## Si(100)-(2×1), with one H on each dimer atom, surface Si atom (bonded to 3 Si, and to Al of the adsorbate; level with the adsorbate-free surface's top heavy atom) beside the adsorbed product of the step Si-H* + AlCl3 → Si-AlCl2* + HCl, coverage 0.85 per nm²
PBEsol ΔSCF on r²SCAN+rVV10 geometries results
remark: its lab check passed, but had no case like this; the product may have lower forms
Si 2p3/2 BE (vs. E_vac of the adsorbate-free surface, one-point calibration to experiment): 104.04 eV
Si 2p3/2 BE shift from the substrate signal: 0.05 eV

## amorphous SiO₂ with a surface Si-CH₃ density of 4.1 nm⁻², Si atom (in a molecule with no bond to the surface; bonded to 3 O and C) of intact adsorbed (3-aminopropyl)triethoxysilane, coverage = 0.69/nm2
PBEsol ΔSCF on r²SCAN+rVV10 geometries results
remark: its lab check passed, but had no case like this; one small patch, and a learned potential made the glass
Si 2p3/2 BE (vs. E_vac of the adsorbate-free surface, one-point calibration to experiment): 106.26 eV
Si 2p3/2 BE shift from the substrate signal: -1.57 eV